Computed values

elemental silicon, pair made of a substitutional Al dopant and Fe at an interstitial site, charge 0, spin 3/2, about Cs symmetry, nucleus: Si with 3 Si at 2.34 to 2.35 Å, 1 Al at 2.47 Å and 1 Fe at 2.76 Å, 2.76 Å from the atom with the most spin, mean of 2 alike | DD-PBE0 on HSE06 geometries (remark: the isotropic part lacks core polarization) | Si-29 contact hyperfine constant -11.3 MHz | anisotropic part b of the silicon-29 hyperfine interaction (where A∥ = a + 2b) -0.80 MHz